| compound | symmetry | theory | result |
|---|---|---|---|
| Ti4RuIrSi4 | C2/m | GGA-PBEsol | bulk modulus 188 GPa |
| Rb2TeBr4 | I4/mmm | GGA-PBEsol | elastic constant C33 15.52 GPa; elastic constant C44 5.01 GPa; Poisson's ratio (Hill average) 0.256; longitudinal speed of sound in a polycrystal 2.130 km/s; transverse speed of sound in a polycrystal 1.221 km/s; elastic Debye temperature 119.9 K |
| manganese antimonide (MnSb2) | Pnnm | GGA-PBEsol | calculated band gap 0.00 eV |
| calcium strontium antimonide (CaSrSb) | I4/mmm | PET-OMAD-S (machine-learned potential) | volume 33.3 Å³/atom |